First-principles data

compound, space group, case, functional, remark, highest Γ-point phonon frequency [cm⁻¹]
HfMo, "Cmmm, No. 65", -, MACE-MPA-0 (machine-learned potential), without LO-TO splitting, 150
Al3PAsSb, P3m1, +0.75% shear strain between [0001] and [11-20], PET-OMAD-S (machine-learned potential), without LO-TO splitting, 415
fluorite-type nickel disilicide, -, -1.5% uniaxial strain along [001], DFT (LDA), without LO-TO splitting, 354
ordered Zr₀.₅Ti₀.₅Se₂, -, "two-dimensional (2D) nanosheet, +1.6% biaxial strain in its plane", DFT (LDA), without LO-TO splitting, 282
cubic lanthanum aluminium oxide, "Pm-3m, No. 221", -, PET-MAD-S 1.6 (machine-learned potential), without LO-TO splitting, 653
Sb₂Se₂Te, "R3m, No. 160", -1.5% biaxial strain in the (0001) plane, PET-MAD-S 1.6+D3(BJ) (machine-learned potential), without LO-TO splitting, 199
L12 PdCu₃, -, +1% biaxial strain in the (111) plane, PET-OMAD-S (machine-learned potential), without LO-TO splitting, 243
Sc₂PbSnO₆, "R3, No. 146", -, DFT-PBEsol, without LO-TO splitting, 654